Simulation summary

## Y6Zn2Sb in Immm
DFT (r2SCAN) results
yttrium 4d occupation number per atom: 2.2
mean energy of the filled yttrium 4d states measured from the Fermi level: -1.36 eV
zinc 3d occupation number per atom: 9.9
mean energy of the filled zinc 3d states measured from the Fermi level: -7.18 eV
antimony 5s occupation number per atom: 1.6
mean energy of the filled antimony 5s states measured from the Fermi level: -9.96 eV

## WCoNiRu in Pmmm
DFT (r2SCAN) results
ruthenium 4d occupation number per atom: 7.4
mean energy of the filled ruthenium 4d states measured from the Fermi level: -3.29 eV

## P4O7 in P2_1/c
r2SCAN+rVV10 results
phosphorus 3p occupation number per atom: 1.6
DOS-weighted average of E − E_VBM over occupied P 3p states: -4.70 eV
oxygen 2p occupation number per atom: 5.0
DOS-weighted average of E − E_VBM over occupied O 2p states: -4.62 eV

## La6ScZn2 in C2/m
DFT (r2SCAN) results
zinc 3d occupation number per atom: 9.9
mean energy of the filled zinc 3d states measured from the Fermi level: -7.13 eV